First-principles data

Compound & Space group & Method & Result \\
\hline
ScMgNiCu & F-43m & DFT-r2SCAN & volume-specific absorption cross-section σ_abs/V of a small sphere in H₂O (400–700 nm) 27 μm²/μm³; volume-specific absorption cross-section σ_abs/V of a small sphere in H₂O (700–1350 nm) 5.8 μm²/μm³ \\
NaScCr2O8·2H2O & C2/c & DFT-r2SCAN & formation energy per atom -1.90 eV per atom \\
CrMnIrSi & F-43m & DFT-r2SCAN & lightness (L*) 75; CIELAB a* (+ red, − green) -2; CIELAB b* 0.00; C* value in CIELAB color space 2 \\
CoNi14Ru & Amm2 & DFT-r2SCAN & ħω_p 4.45 eV; RMS Fermi velocity 2.81 ×10⁵ m/s; bulk resistivity × electron mean free path 8.88 ×10⁻¹⁶ Ω m²; minimum unscreened plasma frequency 3.99 eV; maximum plasma energy ħω_p 4.70 eV; resistivity–mean free path product along the best axis 7.63 ×10⁻¹⁶ Ω m² \\
CaPd2Zn2 & I4/mmm & DFT-r2SCAN & formation energy per atom -0.57 eV per atom \\
LiSr2Co2N3 & C2/c & DFT-r2SCAN & average Li Bader charge 0.85 e; average Sr Bader charge 1.45 e; average Co Bader charge 0.50 e; average N Bader charge -1.58 e \\
Y2Pd3CuSn4 & P-4m2 & DFT-r2SCAN & absorptive part of the interband relative permittivity at 0.5 eV 41; absorptive part of the interband relative permittivity at 0.75 eV 34; absorptive part of the interband relative permittivity at 1 eV 25; absorptive part of the interband relative permittivity at 1.25 eV 17; absorptive part of the interband relative permittivity at 1.5 eV 15; absorptive part of the interband relative permittivity at 2 eV 12 \\
Ba2Pt3AgBi4 & P-4m2 & r2SCAN+rVV10 & V_zz(Ba) -2.05 ×10²¹ V/m²; EFG asymmetry parameter η at the Ba site 0.49; magnitude of C_Q(Ba) 11.7 MHz; highest NQR transition frequency for Ba 6.09 MHz; V_zz(Ag) -1.01 ×10²¹ V/m²; EFG asymmetry parameter η at the Ag site 0.00 \\